Simulation summary

N on C's site with added H near the interface of nitrided SiO2 on the polar faces of 4H-SiC, d = 3.8 Å into 4H-SiC, interface 1, 4H-SiC (0001) (Si face)/nitrided SiO2 by HISS (remark: one site in one model; a metastable level in HSE06; its depth differs with its charge; the same calculation in HSE06 missed its lab check) → E(+2/+1) − EV in terms of the 4H-SiC valence band edge 2.52 eV, E(+1/0) − EV in terms of the 4H-SiC valence band edge 1.13 eV